Computed values

formula & space group & system & functional & remark & result \\
\hline
Re2Al intermetallic & I4/mmm, tetragonal & V_ReV_Al & RPBE + transition-state theory with r²SCAN vibrations & the same calculation in r2SCAN missed its lab check on diffusion in compounds; a lower path may exist & log₁₀(D_d / cm² s⁻¹) of the defect itself at 300 °C, perpendicular to the c axis -19.8 \\
the Rh adatom on Al/Rh-terminated CsCl-type RhAl(110) & - & ideal cut & RPBE + transition-state theory with r²SCAN vibrations & the same calculation in r2SCAN missed its lab check on pure metals' adatoms; uses lower magnetic states in which it wasn't relaxed & log₁₀(D_∥ / cm² s⁻¹) of the defect at 300 °C, parallel to [001] -9.6; log10 of the mass-transfer surface diffusivity δ_s·D_s in cm^3/s along [001] at 100 °C, stoichiometric composition -43.9; log10 of the mass-transfer surface diffusivity δ_s·D_s in cm^3/s along [001] at 300 °C, stoichiometric composition -31.8; log10 of the mass-transfer surface diffusivity δ_s·D_s in cm^3/s along [001] at 400 °C, stoichiometric composition -28.5 \\
Si adatom on a CuAl2-type Ta2Si(101) surface terminated by both Si and Ta atoms & - & unreconstructed, termination with the lowest surface energy & PBEsol + transition-state theory with r²SCAN vibrations & the same calculation in r2SCAN missed its lab check on pure metals' adatoms; this ideal face wouldn't be stable in equilibrium; the path runs obliquely to this direction & log10[D_d (cm²/s)] across [-1-11] at T = 300 °C -20.2 \\
the Si vacancy on Ca-terminated CrB-type CaSi(010) & - & ideal cut, lowest-energy termination & PBEsol + transition-state theory with r²SCAN vibrations & the same calculation in r2SCAN missed its lab check on pure metals' adatoms; uses lower magnetic states in which it wasn't relaxed & log₁₀(D_∥ / cm² s⁻¹) of the defect at 300 °C, parallel to [001] -19.4; log10 of the mass-transfer surface diffusivity δ_s·D_s in cm^3/s along [001] at 100 °C, stoichiometric composition -55.0; log10 of the mass-transfer surface diffusivity δ_s·D_s in cm^3/s along [001] at 300 °C, stoichiometric composition -38.8; log10 of the mass-transfer surface diffusivity δ_s·D_s in cm^3/s along [001] at 400 °C, stoichiometric composition -34.4 \\
the Ni vacancy on Ni/Si-terminated δ-Ni2Si(101) & - & ideal cut, lowest-energy termination & r²SCAN + transition-state theory with r²SCAN vibrations & this method missed its lab check on pure metals' adatoms & log10[D_d (cm²/s)] across [010] at T = 300 °C -14.6; log₁₀ δD (surface mass transport, cm³/s, 100 °C, across [010], stoichiometric) -35.7; log₁₀ δD (surface mass transport, cm³/s, 300 °C, across [010], stoichiometric) -26.1; log₁₀ δD (surface mass transport, cm³/s, 400 °C, across [010], stoichiometric) -23.4 \\
Si vacancy on the Si-terminated (011) surface of MnP-type RhSi & - & unreconstructed, termination with the lowest surface energy & r²SCAN + transition-state theory with r²SCAN vibrations & this method missed its lab check on pure metals' adatoms & log10[D_d (cm²/s)] across [100] at T = 300 °C -15.9; log₁₀ δD (surface mass transport, cm³/s, 100 °C, across [100], stoichiometric) -48.3; log₁₀ δD (surface mass transport, cm³/s, 300 °C, across [100], stoichiometric) -34.6; log₁₀ δD (surface mass transport, cm³/s, 400 °C, across [100], stoichiometric) -30.8 \\
Ru adatom on a CsCl-type RuSi(211) surface terminated by both Ru and Si atoms & - & bulk-terminated surface & RPBE + transition-state theory with r²SCAN vibrations & the same calculation in r2SCAN missed its lab check on pure metals' adatoms; its lowest form is Ru on Si's site plus Si adatom; uses lower magnetic states in which it wasn't relaxed; this ideal face wouldn't be stable in equilibrium & log₁₀(D_∥ / cm² s⁻¹) of the defect at 300 °C, parallel to [01-1] -15.4; log10 of the mass-transfer surface diffusivity δ_s·D_s in cm^3/s along [01-1] at 100 °C, stoichiometric composition -56.8; log10 of the mass-transfer surface diffusivity δ_s·D_s in cm^3/s along [01-1] at 300 °C, stoichiometric composition -40.3; log10 of the mass-transfer surface diffusivity δ_s·D_s in cm^3/s along [01-1] at 400 °C, stoichiometric composition -35.7 \\
titanium silicide TiSi2 & Fddd, orthorhombic & point defect V_Ti, a < b < c & RPBE + transition-state theory with r²SCAN vibrations & the same calculation in r2SCAN missed its lab check on diffusion in compounds & log10 D_d ∥ a (defect diffusivity in cm²/s, T = 300 °C) -32.0 \\